Calculated properties

- Si(001)–SiO2 interface, Si atom (bonded to 4 O at 1.60 to 1.62 Å; 5.6 Å into the amorphous SiO2 from the interface) (the lower in binding energy of 2 such) in a stack: r2SCAN ΔSCF on HSE06 geometries (remark: atoms' shifts narrowly missed their lab check; one small model of the interface; the frozen core made Si's shifts 12% too large in test molecules; includes this model's interface dipole) Si 2p binding energy shift relative to the average inside the Si layer 4.05 eV